First-principles data

Au (gold) (space group Fm-3m), W_Au at the (111) CTB by PBEsol on r2SCAN geometries (remark: not checked against measurements; this method finds another magnetic state) → segregation energy (on the site nearest the fault plane, negative if bound) 0.091 eV, segregation energy (on the lowest site near the fault, negative if bound) 0.051 eV
hydroxylated hexagonal La2O3(0001), with 10.0 OH per nm², adsorbed product of the step O-H* + ZnEt2 → O-ZnEt* + C2H6, coverage 0.83 per nm² by r2SCAN on r2SCAN+rVV10 geometries (remark: one of several forms of this termination; the surface is metastable, as it has a lower form; the product may have lower forms) → shift of the vacuum level by the adsorbate (relative to the adsorbate-free surface) 0.52 eV
Si(001)–Al2O3 interface, O atom (bonded to 3 Al at 1.80 to 1.90 Å; 1.4 Å from the defect's centre; 4.7 Å into the amorphous Al2O3 from the interface) at an O vacancy (charge +2; 4.3 Å into the amorphous Al2O3 from the interface) in a stack by HSE06 (remark: one small model of the interface; includes a wider rearrangement of the stack; an unsure alignment) → intrinsic-atomic-orbital (IAO) charge of O (ground state) -0.88 e
alpha-aluminum(III) oxide (space group R-3c), C–Ga defect pair (C_{O}–Ga_{Al}), charge -1, spin 1/2, about C1 symmetry, nucleus: Al with 5 O at 1.88 to 2.05 Å and 1 C at 1.89 Å, 1.89 Å from the atom with the most spin by HSE06 → quadrupole coupling eQVzz/h of ²⁷Al -15.6 MHz, field-gradient asymmetry η 0.18, net spin on the atom (in its Voronoi cell) 0.014 electrons, net s spin on the atom (in its PAW sphere) -0.002 electrons, net d spin on the atom (in its PAW sphere) 0.005 electrons
Ru(10-10) + 1.1 Br nm⁻² (terrace), etch step *Ru + *Br → RuBr(g) (the Ru is an adatom, and takes Br from the terrace), 0.92 nm² cell by RPBE//r2SCAN+rVV10 (remark: not checked against measurements; another form of the site takes a further ligand with no barrier; its electronic state is in doubt; r2SCAN+rVV10's magnetism here may be an artefact; the open-shell product is less sure) → reaction energy (to the separated products) 5.37 eV
amorphous In-Ga oxide (In:Ga = 1:5), Ga atom (bonded to 5 O; 3.26 Å from the defect) at interstitial H (charge -1; as H on metal; nearest metals Ga at 1.6 Å, In at 2.1 Å, Ga at 3.0 Å, Ga at 3.0 Å and Ga at 3.3 Å) by r2SCAN (remark: such values missed their lab check; a learned potential made the glass; usually not the lowest form at this charge) → quadrupole coupling C_Q of ⁷¹Ga -10.2 MHz, field-gradient asymmetry η 0.86
NbN (space group Fm-3m), in compression along [111], other stresses relaxed by r2SCAN (remark: in r2SCAN the structure is unstable, or nearly so, even before it's strained) → volume change (at 12% compressive strain) -3.2 %, volume change (at 14% compressive strain) -3.5 %, volume change (at 16% compressive strain) -3.7 %, volume change (at 17.3% compressive strain) -3.9 %, volume change (at 18% compressive strain) -4.0 %, volume change (at 19% compressive strain) -4.1 %
clean m-HfO2(-111), one impact of a neutral 25 eV Kr atom, incident along the normal, aimed at a point 0.1 Å from the highest Hf atom, on a line that passes 1.69 Å from O at the top and 0.10 Å from Hf 0.9 Å below the top, slab at 0 K by r2SCAN molecular dynamics (remark: not checked against measurements; the total energy wasn't well conserved; one trajectory, not a mean) → kinetic energy of the reflected Kr 5.41 eV, share of its energy that the reflected Kr keeps 21.6 %